Calculated properties

compound	space group	functional	mean electron effective mass [m_e]
trigonal GaAlSb2	P3m1, trigonal	r2SCAN meta-GGA	0.08